tantalum at the coincidence-lattice interface of molybdenum (110) with the (0001) face of β-phase Si3N4, 1.05 nm² of interface per solute atom, surface cell ratio 15:2, relative rotation 19.5°, residual Si3N4 strain 3.6% / 1.5% / PBEsol (remark: the same calculation in r2SCAN missed its lab check; an idealized interface, with no sites tried inside the Si3N4; includes a transfer of charge that parted faces wouldn't have) / Rice-Wang ΔW_sep per solute, solute retained on the cleaved Si3N4 surface (< 0 embrittling): 0.62 eV
(100) surface of β-ZrF4 with one ZrF4 unit added, reaction Zr(hfac)* + F* + Hhfac(g) → Zr(hfac)2* + HF(g) at the added Zr atom (originally bonded to 6 F), surface unit cell of 1.54 nm² / HSE06-D3(BJ)//r2SCAN+rVV10 (remark: not checked against measurements) / reaction energy for uptake of the ligand: -0.32 eV
a-InGaO (In:Ga = 1:5), Ga atom (neighbours O at 1.80, 1.83, 1.88 and 1.89 Å; nearest metal Ga at 3.05 Å; 4.66 Å from the defect) at an O vacancy (charge +1; the missing O was bonded to 3 Ga; nearest metals Ga at 1.8 Å, Ga at 1.8 Å, Ga at 2.1 Å, Ga at 3.6 Å and Ga at 3.7 Å) / HSE06 on r2SCAN geometries (remark: a learned potential made the glass; this form is never the stable one in HSE06) / atomic s spin population ρs in the PAW sphere: 0.004 electrons / p-orbital spin population in the atom's PAW sphere: 0.003 electrons / d-projected spin population within the atomic PAW sphere: 0.001 electrons
Cl-terminated Si(100)-(2×1), one Cl per dimer atom, after substituting F for 6.8 Cl per nm², removal of one surface atom as SiF(g), surface unit cell of 1.18 nm² / r2SCAN+rVV10 (remark: not checked against measurements; an upper bound) / ΔE_removal at the most favorable site found, with any ligands drawn from the surface: 6.08 eV